{"formula": "Sr2Pt4Si", "sg": "I-4", "xc": "r²SCAN", "volume [Å³ per atom]": 23}
{"formula": "NaScSe2", "sg": "R-3m", "xc": "HSE", "volume [Å³ per atom]": 23}
{"formula": "cubic sodium bismuthide", "xc": "r²SCAN", "volume [Å³ per atom]": 28}
{"formula": "SrB6O4N4", "sg": "C2", "xc": "r²SCAN", "volume [Å³ per atom]": 11}
{"formula": "ScTaC2", "sg": "R-3m, No. 166", "xc": "r²SCAN", "volume [Å³ per atom]": 12}
{"formula": "AuInPb", "sg": "F-43m, No. 216", "xc": "r²SCAN", "volume [Å³ per atom]": 26}
{"formula": "MnFe3", "sg": "P63/mmc, No. 194", "xc": "GGA-PBE", "volume [Å³ per atom]": 11}
{"formula": "W2InC", "sg": "P63/mmc, No. 194", "xc": "r²SCAN", "volume [Å³ per atom]": 14}